Compound & System & Method & Result \\
\hline
the third transition state in the aqueous cleavage of the Ge-Ge bond of GeF3-GeH3 (a cluster model of germanium) by HF2⁻ & 3 further explicit waters, etchant at 1 mol/L, associative path; at this point: Ge-Ge breaks & B3LYP-D4/C-PCM & Ge–Ge(leaving group) distance 3.695 angstrom; modulus of the imaginary frequency ω$_{i}$ 65 cm-1 \\
first intermediate in the aqueous cleavage of the Ge-Ge bond of GeH2(OH)-GeH3 (a cluster model of germanium) by OH⁻ & 3 further explicit waters, etchant at 1 mol/L, associative path; at this point: adduct & B3LYP-D4/C-PCM & Ge–Ge(leaving group) distance 2.441 angstrom \\